{"formula": "Rh3In2Sn", "sg": "P-3m1", "xc": "r²SCAN", "real part of the dielectric function at 633 nm": 2.9, "absorptive part ε_2 of the complex permittivity for 633 nm light": 15}
{"formula": "TaWMo", "sg": "P3m1", "xc": "r²SCAN", "real part of the dielectric function at 633 nm": -2.1, "absorptive part ε_2 of the complex permittivity for 633 nm light": 25}
{"formula": "Ti4CuSnC2", "sg": "P-6m2", "xc": "r²SCAN", "real part of the dielectric function at 633 nm": 4.7, "absorptive part ε_2 of the complex permittivity for 633 nm light": 20}
{"formula": "SrCaGa", "sg": "Pnma", "xc": "r²SCAN", "real part of the dielectric function at 633 nm": -8.3, "absorptive part ε_2 of the complex permittivity for 633 nm light": 8.1}
{"formula": "Y3P2Se", "sg": "Immm", "xc": "r²SCAN", "real part of the dielectric function at 633 nm": 7.4, "absorptive part ε_2 of the complex permittivity for 633 nm light": 2.0}
{"formula": "HoAu3", "sg": "Pmmn", "xc": "r²SCAN", "real part of the dielectric function at 633 nm": -9.6, "absorptive part ε_2 of the complex permittivity for 633 nm light": 17}
{"formula": "Y3Co3Si7", "sg": "Amm2", "xc": "r²SCAN", "real part of the dielectric function at 633 nm": -0.37, "absorptive part ε_2 of the complex permittivity for 633 nm light": 20}
{"formula": "Ag6AuSb", "sg": "P-1", "xc": "r²SCAN", "real part of the dielectric function at 633 nm": -15, "absorptive part ε_2 of the complex permittivity for 633 nm light": 19}
{"formula": "SrAlSb", "sg": "Pnma", "xc": "r2SCAN+rVV10", "real part of the dielectric function at 633 nm": 15, "absorptive part ε_2 of the complex permittivity for 633 nm light": 19}
{"formula": "Pd5Ga2Sn", "sg": "I4/mcm", "xc": "r²SCAN", "real part of the dielectric function at 633 nm": 0.98, "absorptive part ε_2 of the complex permittivity for 633 nm light": 23}
{"formula": "AgCu2SnTe4", "sg": "I-42m", "xc": "r2SCAN+rVV10", "real part of the dielectric function at 633 nm": 4.1, "absorptive part ε_2 of the complex permittivity for 633 nm light": 5.0}
{"formula": "Ag2CuInSe4", "sg": "I-42m", "xc": "r²SCAN", "real part of the dielectric function at 633 nm": 4.4, "absorptive part ε_2 of the complex permittivity for 633 nm light": 3.8}
{"formula": "SrLa2Cu2", "sg": "P4/mbm", "xc": "r²SCAN", "real part of the dielectric function at 633 nm": -5.9, "absorptive part ε_2 of the complex permittivity for 633 nm light": 13}
{"formula": "NiAs-type CrSb", "xc": "r²SCAN", "real part of the dielectric function at 633 nm": 10, "absorptive part ε_2 of the complex permittivity for 633 nm light": 19}
{"formula": "Y6Ag5Ga", "sg": "Cmmm", "xc": "r²SCAN", "real part of the dielectric function at 633 nm": -2.6, "absorptive part ε_2 of the complex permittivity for 633 nm light": 9.7}
{"formula": "Ta3V3Sb2", "sg": "R32", "xc": "r²SCAN", "real part of the dielectric function at 633 nm": 1.4, "absorptive part ε_2 of the complex permittivity for 633 nm light": 31}
{"formula": "Pt3Zn3Ga", "sg": "R-3m", "xc": "r²SCAN", "real part of the dielectric function at 633 nm": -12, "absorptive part ε_2 of the complex permittivity for 633 nm light": 11}
{"formula": "Sr2Au2Ga", "sg": "C2/m", "xc": "r²SCAN", "real part of the dielectric function at 633 nm": -5.7, "absorptive part ε_2 of the complex permittivity for 633 nm light": 14}
{"formula": "La2Pd3", "sg": "Cmce", "xc": "r²SCAN", "real part of the dielectric function at 633 nm": 1.0, "absorptive part ε_2 of the complex permittivity for 633 nm light": 18}
{"formula": "Cu5P", "sg": "C2/m", "xc": "r²SCAN", "real part of the dielectric function at 633 nm": -12, "absorptive part ε_2 of the complex permittivity for 633 nm light": 22}
{"formula": "CaPdAs2", "sg": "Cmcm", "xc": "r²SCAN", "real part of the dielectric function at 633 nm": 10, "absorptive part ε_2 of the complex permittivity for 633 nm light": 12}
{"formula": "Y2NiRhAl", "sg": "Imm2", "xc": "r²SCAN", "real part of the dielectric function at 633 nm": -3.3, "absorptive part ε_2 of the complex permittivity for 633 nm light": 16}
{"formula": "YRh2Al10", "sg": "Cmcm", "xc": "r²SCAN", "real part of the dielectric function at 633 nm": 0.50, "absorptive part ε_2 of the complex permittivity for 633 nm light": 35}
{"formula": "Y2ScCu3", "sg": "P4/mmm", "xc": "r²SCAN", "real part of the dielectric function at 633 nm": -3.1, "absorptive part ε_2 of the complex permittivity for 633 nm light": 6.6}
{"formula": "LiNiH3", "sg": "Pm-3m", "xc": "r²SCAN", "real part of the dielectric function at 633 nm": -14, "absorptive part ε_2 of the complex permittivity for 633 nm light": 16}
{"formula": "Mg2Au8Ge", "sg": "Immm", "xc": "r²SCAN", "real part of the dielectric function at 633 nm": -16, "absorptive part ε_2 of the complex permittivity for 633 nm light": 18}
{"formula": "Ba3Ag4Ge2", "sg": "C2/m", "xc": "r²SCAN", "real part of the dielectric function at 633 nm": -6.4, "absorptive part ε_2 of the complex permittivity for 633 nm light": 14}
{"formula": "Ta5Mn4Ru", "sg": "P4/mmm", "xc": "r²SCAN", "real part of the dielectric function at 633 nm": 20, "absorptive part ε_2 of the complex permittivity for 633 nm light": 34}
{"formula": "TaNbS4", "sg": "P-6m2", "xc": "r2SCAN+rVV10", "real part of the dielectric function at 633 nm": 9.4, "absorptive part ε_2 of the complex permittivity for 633 nm light": 4.5}
{"formula": "Cu2GeS3", "sg": "P31m", "xc": "r²SCAN", "real part of the dielectric function at 633 nm": 10, "absorptive part ε_2 of the complex permittivity for 633 nm light": 6.0}
{"formula": "Nb5Pd", "sg": "Cmmm", "xc": "r²SCAN", "real part of the dielectric function at 633 nm": -15, "absorptive part ε_2 of the complex permittivity for 633 nm light": 29}
{"formula": "Sr2CaN", "sg": "Immm", "xc": "r2SCAN+rVV10", "real part of the dielectric function at 633 nm": 1.9, "absorptive part ε_2 of the complex permittivity for 633 nm light": 3.2}